Calculated properties

Task: estimate the r2SCAN+rVV10 result for the reaction N-H* + ZrCp(NMe2)3 → N-Zr(C5H5)(NMe2)2* + HNMe2 (first ligand exchange) on α-cristobalite SiO2(101) slab with 4.9 surface NH2 sites per nm² (1.63 nm² surface cell) (remark: this method missed its lab check on barriers; the surface is metastable, as it has a lower form).
Answer: activation energy E_a measured from the adsorbed state 0.43 eV, TS energy relative to isolated reactants -0.50 eV, transition-state energy relative to the adsorbed products 0.51 eV and effective activation barrier E_eff (maximum height of any state above any preceding state, desorption included) 0.43 eV

Task: estimate the PBEsol ΔSCF on r2SCAN+rVV10 geometries result for a C atom (in CHO2; bonded to H and 2 O) of reacted HCOOH (split into CHO2 (on La) and H (on O)) on hydroxylated hexagonal La2O3(0001), with 10.0 OH per nm² (coverage 0.83 per nm²) (remark: not checked against measurements; one of several forms of this termination; the surface is metastable, as it has a lower form; other products may be lower; a little less sure, as it converged slowly).
Answer: C 1s XPS peak shift on the binding-energy scale (zero at C bonded to H and 2 O in gas-phase HCOOH) -3.71 eV

Task: estimate the GGA-PBEsol result for Ti2AlN (P63/mmc) (MAX-phase structure under uniaxial tensile stress along [0001], lateral and shear stresses relaxed to zero).
Answer: tensile Cauchy stress σ at a strain of 1% 2.55 GPa, tensile Cauchy stress σ at a strain of 2.5% 6.27 GPa, tensile Cauchy stress σ at a strain of 5% 12.2 GPa, tensile Cauchy stress σ at a strain of 7.5% 17.3 GPa, tensile Cauchy stress σ at a strain of 10% 21.6 GPa and tensile Cauchy stress σ at a strain of 12.5% 25.1 GPa

Task: estimate the r2SCAN+rVV10 result for a surface O atom (bonded to 2 Al, and to Al of the adsorbate; accepting an H bond from O; 0.1 Å above the adsorbate-free surface's top heavy atom) beside the adsorbed product of the step O-AlEt2* + H2O2 → O-AlEt(OEt)* + H2O (earlier: AlEt3 monomer binds at O-H and loses Et as C2H6) on hydroxylated (0001) surface of α-Al2O3 with a bridging OH density of 15.3 nm⁻² (surface coverage 0.73 nm⁻²) (remark: the product may have lower forms).
Answer: shortest O–Al bond length 1.80 Å, distance from O to its farthest bonded Al neighbor 1.92 Å, bond length between surface O and adsorbate Al 1.77 Å and length of the hydrogen bond accepted from oxygen, measured between H and the acceptor 2.23 Å

Q: What does ωB97M-V/SMD//B3LYP-D4 give for the second intermediate in the aqueous cleavage of the Zr-O bond of Zr(OH)3-OZr(OH)3 (a cluster model of ZrO2) by HO2⁻ (keeping its O-O bond) (3 further explicit waters, etchant at 1 mol/L, a path on which the metal first binds the new group; at this point: with the bond whole and a new group other than water on the metal)?
A: The Zr-O Wiberg bond order (bond to the leaving group) is 0.43.

Task: estimate the HSE result for HfO2 in the monoclinic P21/c phase, anion-doped with S on 6.25% of anion sites (unstrained Hf32O60S4 supercell) (remark: not checked against measurements).
Answer: computed energy band gap (counting any defect levels) 3.80 eV

Q: What does r2SCAN ΔSCF on r2SCAN+rVV10 geometries give for a surface Zr atom (bonded to 6 O; 1.3 Å below the adsorbate-free surface's top heavy atom) beside the adsorbed product of the step O-H* + (O)2Zr(C5H5)(NMe2)* → (O)3Zr(C5H5)* + HNMe2 (earlier: ZrCp(NMe2)3 binds at O-H and loses NMe2 as HNMe2, then the grafted group loses NMe2 as HNMe2 to another O-H) on hydroxylated m-ZrO2(-111) at a bridging OH coverage of 4.5 nm⁻² (surface coverage 0.75 nm⁻²) (remark: its lab check passed, but had no case like this; the product may have lower forms; less sure for a transition metal in a compound)?
A: The Zr 3d5/2 core-level shift with respect to the substrate line is -0.07 eV, the Zr 3d5/2 CLS in the initial-state approximation, relative to the substrate peak is -0.19 eV and the relaxation contribution to the Zr 3d5/2 chemical shift with respect to the substrate peak is 0.12 eV.

Q: What does HSE give for the (Li_Mg + Ti_Mg) complex in rock salt magnesium monoxide (most favourable atomic arrangement for each defect charge) (remark: the supercell may bias an open shell's anisotropy; not checked against measurements)?
A: The formation energy relative to the unstrained crystal at -1.5% hydrostatic volume strain, charge -1, Fermi energy at the valence band edge is 60 meV, the formation energy relative to the unstrained crystal at +1.5% hydrostatic volume strain, charge -1, Fermi energy at the valence band edge is -60 meV, the strain-induced change in formation energy of the defect in charge state -1 with the Fermi level at the valence band maximum, most favourable orientation, (001) biaxial strain of -2% is 9 meV, the strain-induced change in formation energy of the defect in charge state -1 with the Fermi level at the valence band maximum, most favourable orientation, (001) biaxial strain of +2% is -162 meV, the strain-induced shift in formation energy for the lowest-energy defect orientation, uniaxial stress along [110], -1% strain, q = -1, E_F = E_VBM is -21 meV and the strain-induced shift in formation energy for the lowest-energy defect orientation, uniaxial stress along [110], +1% strain, q = -1, E_F = E_VBM is -79 meV.

Task: estimate the HSE06 ΔSCF result for an O atom (bonded to 3 Zr at 2.04 to 2.48 Å and 1 Hf at 2.07 Å; 0.2 Å from the defect's centre; 2.7 Å into the amorphous Hf0.5Zr0.5O2 from the SiO2/Hf0.5Zr0.5O2 interface nearest the channel's lower face) at an O vacancy (charge +2; 2.8 Å into the amorphous Hf0.5Zr0.5O2 from the SiO2/Hf0.5Zr0.5O2 interface nearest the channel's lower face) in a stack of Hf0.5Zr0.5O2 on Si(001) with an interfacial SiO2 layer (remark: atoms' shifts narrowly missed their lab check; one small model of the interface; atoms move off their sites; the defect has rebonded away from its first site; a final state kept from drawing electrons into an empty level; includes this model's interface dipole).
Answer: O 1s binding energy shift with respect to the average peak position within the amorphous SiO2 on top of the channel without the defect -0.53 eV

Q: What does PBEsol on HSE06 geometries give for the (C_O + Sc_Hf) complex in polar orthorhombic hafnium(IV) oxide (Pca21) (charge 0, spin 1/2, on the O site with 3 Hf at a mean 2.10 Å, about C1 symmetry, nucleus: O with 3 Hf at 2.04 to 2.12 Å, 2.65 Å from the atom with the most spin) (remark: this charge is never the stable one; the electron may be partly the host's own)?
A: The a_iso(¹⁷O) is -7.29 MHz, the ¹⁷O anisotropic HFCC A_aniso (A∥ = A_iso + 2A_aniso) is -3.95 MHz, the ¹⁷O quadrupolar coupling constant C_Q is 1.49 MHz and the net spin within the atom's Voronoi cell is 0.029 electrons.

Task: estimate the LAK on r2SCAN geometries result for an O atom (bonded to 2 Ga and 1 Zn; 3.02 Å from the defect) at interstitial H (charge +1; as a hydroxyl; nearest metals Ga at 2.3 Å, Ga at 2.4 Å, Ga at 2.6 Å, Zn at 2.6 Å and Ga at 3.1 Å) in a-Ga-Zn-O (cation ratio Ga:Zn = 5:1) (remark: such values missed their lab check; a learned potential made the glass; the sign means little, as η is near 1).
Answer: ¹⁷O C_Q 4.76 MHz

Q: What does r²SCAN give for an O vacancy with one H 2.4 Å away (charge 0; as H on metal; the missing O was bonded to 1 Ga and 2 Zn; the metals nearest to the vacant site are Zn at 1.6 Å, Ga at 1.8 Å, Ga at 2.7 Å, Zn at 2.9 Å and Zn at 3.4 Å) in amorphous oxide with a metal composition of In:Ga:Zn = 1:3:6 (remark: not checked against measurements; a learned potential made the glass; this form is never the stable one in HSE06)?
A: The root-mean-square width of the entire electron spin resonance spectrum arising from indium, gallium and hydrogen hyperfine interactions is 43.1 mT, the residual In, Ga and H hyperfine-induced ESR width without the dominant nucleus (SD of the full spectrum about its centre) is 10.4 mT and the participation ratio (PR) of the spin density as a fraction of a roughly 150-atom cell is 0.058.

Q: What does B3LYP-D4/C-PCM give for the aqueous oxidation of the Si-C bond in SiF3-CH2SiH3, a cluster model of SiC or SiCO, by H2O2 (stepwise oxidative pathway, 1 M etchant, 3 added explicit waters) (remark: this method missed its lab check)?
A: The Gibbs free energy rise ΔG (25 °C, between the two barrier-defining points of ωB97M-V) is 113.6 kJ/mol.

Task: estimate the r2SCAN on HSE06 geometries result for As on Ga's site next to a vacancy of Ga in zinc-blende GaAs (F-43m) (charge -2, spin 1/2, about Cs symmetry, nucleus: As with 2 Ga at 2.47 Å and 1 As at 2.50 Å, 4.36 Å from the atom with the most spin).
Answer: ⁷⁵As nuclear quadrupole coupling constant 156 MHz and net spin within the atom's Voronoi cell 0.115 electrons

Task: estimate the harmonic transition-state theory on optB88-vdW//rev-vdW-DF2 result for the reaction Ru(Me-amd)2(CO)2* → Ru(CH3NC(CH3)NCH2)(Me-amd)(CO)2* + H* on Ru(0001) precovered with 5.7 NH per nm² (1.59 nm² cell, Me-amd: N,N'-dimethylacetamidinate) (remark: the same calculation in rev-vdW-DF2 missed its lab check on clean surfaces' barriers; may be too fast, as any rise to the separated fragments isn't counted).
Answer: lg(k_fwd/s⁻¹) at 200 °C 8.6, lg(k_fwd/s⁻¹) at 300 °C 9.4, lg(k_fwd/s⁻¹) at 400 °C 10.0 and log10 γ (reaction probability per gas-phase collision with the surface, no blocking by the layer, 300 °C) 0.0

Task: estimate the HSE06 on r2SCAN geometries result for an O atom (bonded to 3 Ga; 3.89 Å from the defect) at interstitial H (charge -1; as H on metal; nearest metals Ga at 1.6 Å, Ga at 2.9 Å, In at 3.4 Å, In at 3.4 Å and Ga at 3.5 Å) in a-In-Ga-O (cation ratio In:Ga = 1:5) (remark: such values missed their lab check; a learned potential made the glass; usually not the lowest form at this charge).
Answer: ¹⁷O C_Q 5.48 MHz

Q: What does harmonic transition-state theory on RPBE//rev-vdW-DF2 give for Ir(acac)(CO)2(a) → Ir(CO)2(a) + acac(a) on O-covered Ir(111), 7.4 O per nm² (1.61 nm² cell, acac: acetylacetonate) (remark: the barrier may be far too high, as the path may not begin at the reactant's lowest pose; DFT didn't follow the whole path; may be too fast, as any rise to the separated fragments isn't counted)?
A: The log10 γ (reaction probability per gas-phase collision with the surface, no blocking by the layer, 300 °C) is -26.2.

Task: estimate the rev-vdW-DF2//r2SCAN+rVV10 result for the reaction Al(py)* + pyridine(g) → Al(py)2* (py = pyridine) at a top Al atom (originally bonded to 5 F) on α-AlF3(11-20) (1.39 nm² cell) (remark: not checked against measurements; a state may be metastable).
Answer: ΔE_uptake of the ligand -1.33 eV

Q: What does harmonic transition-state theory on rev-vdW-DF2 give for C2H4* → 2 CH2* on Al-terminated NiAl(100) (remark: this method missed its lab check on barriers)?
A: The lg(k_fwd/s⁻¹) at 200 °C is -3.3, the lg(k_fwd/s⁻¹) at 300 °C is -0.4, the lg(k_fwd/s⁻¹) at 400 °C is 1.6, the log10 of the reverse rate constant in s⁻¹ at 300 °C, per site at unit coverages is -4.2 and the reactive sticking coefficient at 300 °C (log10) is -1.3.

Task: estimate the PBEsol on r2SCAN geometries result for vacancy-assisted Be migration in ScAl (Pm-3m) (substitutional on the Sc site, paired with a Sc vacancy, chemical potentials limited by the elemental phases or spontaneous vacancy formation, competing compounds neglected) (remark: the same calculation in r2SCAN missed its lab check; the whole cell distorts, so it may depend on the cell's size; may not be converged with the cell's size; an upper bound; diffusion in real samples may be far faster).
Answer: diffusion activation energy at the equilibrium vacancy concentration under Sc-rich conditions 2.72 eV and diffusion activation energy at the equilibrium vacancy concentration under Al-rich conditions 1.78 eV

Task: estimate the r²SCAN result for B migration by the interstitial mechanism in CoSi2 (Fm-3m) (at rest B takes a site of Co and pushes that atom out, at the highest saddle for diffusion in three dimensions, B next to 2 Co and 3 Si, host Si displaced off the lattice sites).
Answer: net Bader charge of boron -1.06 e and boron atomic volume V from Bader partitioning 11.0 Å³

Task: estimate the ωB97X-D3(BJ) result for gaseous V(NtBu)H3 (name: (tert-butylimido)trihydridovanadium).
Answer: d(V–N) 1.578 Å, V–H interatomic distance (central atom to ligand) 1.639 Å, H–V–H angle 117 degrees and H-V-N bond angle 100 degrees

Task: estimate the PBEsol ΔSCF on r2SCAN geometries result for Ag on Ga's site in CuAu-I ordered InGaAs2 (P-4m2) (In and Ga in alternate (001) planes (the real alloy is mostly random), charge -2, atom: In with 4 As at 2.58 to 2.64 Å, 4.2 Å from the defect) (remark: such values missed their lab check, which had only other elements; one k-point can split like atoms by about 0.3 eV).
Answer: ΔBE(In 3d) vs. defect-free bulk -0.48 eV

Task: estimate the RPBE result for Pt at the Σ11 (113)[1-10] symmetric tilt grain boundary in fcc Rh (one solute atom per 0.84 nm²) (remark: only its sign in r2SCAN was checked against measurements).
Answer: Rice-Wang ΔW_sep per solute, most favorable free-surface site on either side of the fracture (< 0 embrittling) -0.24 eV

Q: What does HSE06 on r2SCAN geometries give for an In atom (bonded to 6 O at 2.05 to 2.36 Å) in a-In-Ga-O (cation ratio In:Ga = 1:2) (non-defective cell, melt-quench realization 8) (remark: such values missed their lab check, which had only other elements; a learned potential made the glass)?
A: The ¹¹⁵In quadrupolar coupling constant C_Q is -368 MHz.

Q: What does HSE give for B on Si's site next to Mg on Si's site in 4H-SiC (P63mc) (4H polytype, charge 0, spin 3/2, on the quasi-cubic site of Si and the quasi-cubic site of Si, about C1 symmetry, nucleus: B with 4 C at 1.67 to 1.77 Å, part of the defect, 1.67 Å from the atom with the most spin) (remark: the ground state is unsure; in a test radical the isotropic part was over 25% off the all-electron value)?
A: The boron-11 hyperfine tensor eigenvalue closest to zero is -5.96 MHz, the ¹¹B principal hyperfine component A_2 (intermediate in magnitude) is -7.52 MHz, the ¹¹B principal hyperfine component A_zz (largest in magnitude) is -8.48 MHz and the core contribution to A_iso(¹¹B) is -0.06 MHz.

Task: estimate the r²SCAN result for the (Bi_Si + Se_Si) complex in diamond cubic elemental silicon (most favourable atomic arrangement for each defect charge).
Answer: P_min (q = 0), lowest principal value of the elastic dipole tensor P_ij (P > 0 for expansion) 8.7 eV, intermediate eigenvalue of the elastic dipole tensor in charge state 0 (positive for lattice expansion) 8.7 eV and highest principal component of the elastic dipole tensor, P_max (charge state 0, positive for expansion of the host) 15.6 eV

Task: estimate the r2SCAN-D4/SMD//B3LYP-D4 result for the Si-C bond-breaking step in wet etching of low-k SiCOH (modeled by the Si(CH3)(OH)2-CH3 cluster) by HF in water (3 further explicit waters, etchant at 1 mol/L, a second alternative to the lowest path found, direct path with no adduct) (remark: this method missed its lab check).
Answer: ΔG‡ at 25 °C (maximum rise in G from the reactants or any prior minimum) 155.6 kJ/mol

Task: estimate the HSE result for Ar_i in zinc blende ZnSe (Δμ_i = 0 for all elements, relative to the elemental phases) (remark: a lower state may be missing; not checked against measurements).
Answer: energy of defect formation with the Fermi level at the gap centre 4.12 eV, equilibrium charge state for a mid-gap Fermi level 0.00 e, ΔE_f(q = +2) with the Fermi energy at the VBM 2.78 eV and ΔE_f(q = 0) with the Fermi energy at the VBM 4.12 eV

Task: estimate the r2SCAN + transition-state theory with r2SCAN vibrations result for dizirconium silicide (I4/mcm) (0.2 at.% Zr-rich) (remark: this method missed its lab check on diffusion in compounds; a lower path may exist).
Answer: in-plane (basal) D_0 of the net-transport diffusivity of complete formula units, not tracer 2 cm²/s

Task: estimate the detailed balance with unit sticking on optB88-vdW//rev-vdW-DF2 result for Al(dmap)I2 adsorbed on Al-terminated Ni2Al3(10-11) (dmap: 1-dimethylamino-2-propoxide) (remark: the same calculation in rev-vdW-DF2 missed its lab check on binding energies; some starts fell apart, so it may be short-lived).
Answer: common logarithm of the desorption rate coefficient k_des in s⁻¹ at 200 °C -4.2, common logarithm of the desorption rate coefficient k_des in s⁻¹ at 300 °C -0.3 and common logarithm of the desorption rate coefficient k_des in s⁻¹ at 400 °C 2.4

Task: estimate the binary-encounter-Bethe (BEB) theory on Hartree-Fock orbitals with an ωB97M-V threshold result for gaseous ScCl3(py) (name: trichloro(pyridine)scandium) (remark: not checked against measurements).
Answer: peak electron-impact total ionization cross section (TICS) 23.4 Å² and electron energy at the ionization cross section maximum 74 eV